r²SCAN gives S substituting for Sb (site 6 of 8) in In3GaSb4 (space group Cm) (1 in 24) a length of lattice vector a of 7.898 angstrom, a b-axis length of 4.557 angstrom, a unit-cell edge length c of 29.82 angstrom, a ⟨d⟩ from the doped site to its 4 NNs of 2.649 angstrom and a change in average atomic volume of -0.774 %.
r²SCAN predicts that an indium atom occupying a gallium lattice site in V2RhGa (space group #139) (1 in every 8 substituted) has a length of lattice vector a of 4.145 angstrom, a unit-cell edge length c of 12.67 angstrom, a ⟨d⟩ from the doped site to its 14 NNs of 2.832 angstrom and a change in average atomic volume of 1.466 %.
r²SCAN predicts that a phosphorus atom occupying a nitrogen lattice site (next to 6 Al) in In3GaAl4N8 (space group #166) (12.5% P doping) has a length of lattice vector a of 3.104 angstrom, a unit-cell edge length c of 63.03 angstrom, a ⟨d⟩ from the doped site to its 6 NNs of 2.453 angstrom and a change in average atomic volume of 9.370 %.
r²SCAN gives Nb substituting for Zr in Zr2Si (space group I4/mcm) (1 in 16) a length of lattice vector a of 6.594 angstrom, a unit-cell edge length c of 5.290 angstrom, a ⟨d⟩ from the doped site to its 15 NNs of 3.180 angstrom and a change in average atomic volume of -1.216 %.
r²SCAN gives a gallium atom occupying a germanium lattice site in HfRh6Ge3P (space group #187) (1 in every 9 substituted) a length of lattice vector a of 7.033 angstrom, a unit-cell edge length c of 3.756 angstrom, a ⟨d⟩ from the doped site to its 6 NNs of 2.500 angstrom and a change in average atomic volume of -0.034 %.
r²SCAN predicts that a magnesium atom occupying an aluminum lattice site (site 2 of 6) in GaAl6NP6 (space group #8) (1 in every 18 substituted) has a length of lattice vector a of 16.38 angstrom, a b-axis length of 3.725 angstrom, a unit-cell edge length c of 9.286 angstrom, a ⟨d⟩ from the doped site to its 4 NNs of 2.475 angstrom and a change in average atomic volume of 0.526 %.
r²SCAN gives an indium atom occupying a zinc lattice site (next to 3 Se and 1 Te) in Zn3Se2Te (space group #21) (1 in every 12 substituted) a length of lattice vector a of 5.884 angstrom, a b-axis length of 17.63 angstrom, a unit-cell edge length c of 5.875 angstrom, a ⟨d⟩ from the doped site to its 4 NNs of 2.755 angstrom and a change in average atomic volume of 3.195 %.
PBEsol predicts that Hf substituting for Ce in ceria (CeO2) (space group Fm-3m) (1 in 8) has a length of lattice vector a of 5.358 angstrom, a ⟨d⟩ from the doped site to its 8 NNs of 2.242 angstrom and a change in average atomic volume of -2.208 %.